Calculations on a film, in (110) orientation, of SnSe (tin selenide) (t ≈ 11 Å, outermost Se atoms replaced with S) with DFT (LDA) (remark: doubtful: the k-mesh, or the interpolation on it, may be too coarse) yield a vacuum work function of 4.3 eV.

With DFT (LDA), we obtain for a sheet of WTe2 [Pmn21] (3 layers) a density of states N(E) averaged over approximately EF ± 0.2 eV of 0.218 states/eV per atom.

Calculations on SnSi5 [Imm2, No. 44] with DFT-PBEsol yield an average volume per atom of 22 A^3/atom.

Calculations on KNb4O5F [P4/mmm, No. 123] with WC yield a density of states N(E) averaged over approximately EF ± 0.4 eV of 0.238 states/eV per atom.